Simulation summary

formula  space group  theory  theoretical energy gap [eV]
Rb$_{2}$AgAuCl$_{4}$  Fmmm  HSE06 hybrid DFT  3.6
LuHfSbO$_{6}$  P2/c  r2SCANh  4.4
RbAlW2O8  P-1  PBE0  6.5
LiZrSi  Pnma  DFT (PBE)  0.0